Calculated properties

cubic Cs₄Sb₁₂Sn₇ in P-43n by r2SCAN+rVV10 -> theoretical density 5.95 g/cm³, cohesive energy per atom 2.83 eV atom⁻¹, DOS at the Fermi level 0.283 per eV per atom
tetragonal GeO₄Sr₂ in I4/mmm by DFT-HSE06 -> net spin moment 0.00 μ_B/atom
rhombohedral BeF₄Li₂ in R-3 by DFT-r2SCAN -> lattice thermal conductivity along the most conductive direction at 300 K (BTE, r2SCAN) 4.28 W m⁻¹ K⁻¹, phonon mean free path at 50% cumulative lattice thermal conductivity at 300 K (BTE, r2SCAN) 27.8 nm, isotropic average of the lattice thermal conductivity tensor at 300 K without isotopic disorder (phonon Boltzmann equation, r2SCAN meta-GGA) 3.61 W m⁻¹ K⁻¹, four-phonon (4ph) share of scattering among the phonons responsible for heat transport at 300 K from the Peierls–Boltzmann equation in r2SCAN 19 %
tetragonal BaNi₂P₂ in I4/mmm, wavelength: 633, thickness: 10 by DFT-PBEsol -> b* 0.00, C* 1, planar-surface α_s 45 %, light transmittance τ_v of a layer of thickness 10 nm under daylight illumination 49 %, spectral bandwidth of optical hyperbolicity 0.00 eV, ΔR between polarizations at 633 nm 13 points
monoclinic Cl₂Hg₂P in C2/m by DFT-HSE06 -> computed direct gap E_g^dir 3.21 eV
hexagonal B₁₀Mg₃Ti₂ in P6/mmm by DFT-r2SCAN -> net spin moment 0.00 μ_B/atom
orthorhombic BrIn in Cmcm by vdW-DF-cx -> net spin moment 0.00 μ_B/atom
cubic NSnSr₃ in Pm-3m by r2SCAN, from the optical spectrum -> intraband plasma energy ħω_p 2.51 eV